Computed values

1. atomic Cl adsorbed on Al/Ni-terminated NiAl(110) precovered with 7.5 CH3 per nm², 0.94 nm² cell: rev-vdW-DF2 (remark: this method missed its lab check on clean surfaces; the layer has a lower arrangement that the search missed) adsorption energy ΔE_ads (exothermic negative) -3.72 eV, adsorption energy relative to that on the clean surface (positive = destabilized) -0.40 eV
2. a-In–Ga–Zn–O with cation ratio In:Ga:Zn = 2:1:3, Ga atom (bonded to 5 O; to 4 O without the defect; 3.69 Å from the defect) at interstitial H (charge -1; as a hydroxyl; nearest metals Zn at 2.3 Å, In at 2.5 Å, Zn at 2.6 Å, In at 2.8 Å and In at 2.8 Å): LAK on r2SCAN geometries (remark: such values missed their lab check; a learned potential made the glass; it may ionize in a larger cell; metals trap two of the electrons, and in HSE06 such forms are almost never as stable as charge +1) C_Q(⁷¹Ga) 13.8 MHz
3. bare wurtzite ZnO(10-10), ordered monolayer of the sulfonic acid C10H5F17O3S (R-SO3H → RSO3* + H*, R = 1H,1H,2H,2H-perfluorodecyl, H* on a surface anion), 2.39 molecules per nm², 2 per cell: rev-vdW-DF2 (remark: this kind of calculation missed its lab check; such changes were mostly too negative) change in work function after coating, taken as the vacuum-level step with band bending neglected 0.59 eV
4. hydrogen interstitial near the interface between orthorhombic Hf0.5Zr0.5O2(100) and amorphous Al2O3, 1.4 Å into the orthorhombic Hf0.5Zr0.5O2 from interface 1, bonded to 1 O + 1 Zr at charge +1, bonded to 2 Hf + 1 Zr at charge -2: HSE06 (remark: one site in one model; a metastable level; the H stays a proton, with its electrons on the stack's own atoms; this method missed its lab check; includes rebonding) Franck–Condon level for the 0 → +1 charge change, measured up from the VBM of orthorhombic Hf0.5Zr0.5O2 3.94 eV, lattice relaxation energy following the vertical 0 → +1 transition 1.42 eV, ΔQ (+1/0) 6.0 amu^½ Å
5. bare anatase TiO2(101), reaction Ti* + Hdmae(g) → Ti(dmae)* + H* (on O) (dmae = 2-dimethylaminoethoxide) at a top Ti atom (originally bonded to 5 O), 1.55 nm² cell: RPBE//r2SCAN+rVV10 (remark: not checked against measurements) reaction energy of ligand uptake -0.22 eV
6. *CH2CHCCH → *CHCHCCH + *H over Rh(100): harmonic transition-state theory on RPBE//rev-vdW-DF2 log10 of the forward rate constant in s⁻¹ at 200 °C 9.4, log10 of the forward rate constant in s⁻¹ at 300 °C 10.1, log10 of the forward rate constant in s⁻¹ at 400 °C 10.5, common logarithm of the rate constant of the back reaction in s⁻¹ per site, at 300 °C and unit coverages 8.8, log10 of the reactive sticking probability at 300 °C 0.0
7. Cd-doped GaAlAs2 (P-4m2, 1.4×10²¹ cm⁻³, 12.5% of Al sites substituted), ordered alloy, periodic array of neutral dopants, at the undoped r2SCAN lattice, no spin-orbit coupling: LAK on r2SCAN geometries (remark: not checked against measurements) shift caused by doping in the lowest of the levels split from the top of the valence band -0.693 eV, spectral weight of the lowest VBM-derived level 11 %, doping-induced shift of the second-lowest sublevel of the split valence band edge 0.215 eV, spectral weight of the second-lowest VBM-derived level 85 %
8. α-Al2O3 (R-3c), Pt atom occupying an Al lattice site (Pt_Al), charge +2, spin 1/2, about C1 symmetry, nucleus: O with 3 Al at 1.91 to 2.10 Å and 1 Pt at 1.96 Å, 1.96 Å from the atom with the most spin: PBEsol on HSE06 geometries isotropic part of the ¹⁷O hyperfine tensor -1.65 MHz, electron–nuclear dipolar coupling constant T for ¹⁷O (A∥ = A_iso + 2T) -5.31 MHz, ¹⁷O quadrupole coupling constant -5.92 MHz, ∫(ρ↑ − ρ↓) dV over the atom's Voronoi cell 0.030 electrons
9. trigonal LiNbO3, Pd interstitial (Pd_i): r2SCAN (remark: the guest may have taken a host atom's site; this charge state isn't settled) r_min(Pd–O), charge state q = +5 1.95 Å
10. the reaction Al(CH3CH(CH2)CH3)F* → AlF* + CH3CH(CH2)CH3* on Al-terminated Ni2Al3(10-11): r2SCAN+rVV10//rev-vdW-DF2 (remark: this method puts whole depositions too far uphill) ΔE_r (each adsorbed species calculated separately) -0.22 eV
11. TaN (Fm-3m), free-standing 2.2 nm thick (100) film, 10 atomic layers: r2SCAN density of states at the Fermi level 0.328 states/(eV atom)
12. adsorbed AlCl3 on Al3Sc(111) (mixed Al/Sc termination, N(CH3)2 precoverage 4.3 nm⁻²), 1.16 nm² cell: r2SCAN+rVV10//rev-vdW-DF2 (remark: the same calculation in rev-vdW-DF2 missed its lab check on clean surfaces; the layer rearranges into a higher form than its reference, and a lower one may exist; it binds differently on the clean surface) adsorption energy relative to that on the clean surface (positive = destabilized) 0.44 eV